Calculated properties

Q: What does HSE06 give for C on the N site paired with Mg on the Al site (C_{N}–Mg_{Al}) in 2H-aluminum nitride (charge q = 0, electron spin 1, symmetry ≈ Cs) (remark: the ground state is unsure)?
A: The net unpaired spin on all aluminum atoms combined is 0.15 electrons, the net unpaired spin on all carbon atoms combined is 1.31 electrons, the net unpaired spin on all magnesium atoms combined is 0.06 electrons and the net unpaired spin on all nitrogen atoms combined is 0.48 electrons.

Q: What does r2SCAN on HSE06 geometries give for Cd on the Al site (Cd_{Al}) in α-aluminum oxide (charge state +1, total spin 1, approximate point group C3)?
A: The net unpaired spin on all aluminum atoms combined is -0.03 electrons, the net unpaired spin on all cadmium atoms combined is 0.24 electrons and the net unpaired spin on all oxygen atoms combined is 1.78 electrons.